Q: What does DFT-PBEsol give for F substituting for O in CdIn2O4 (space group I41/amd) (1 in 16)?
A: The computed widest band gap in the vicinity of the Fermi level is 0.711 eV and the computed ε(lowest unoccupied) − ε(highest occupied) is 0.000 eV.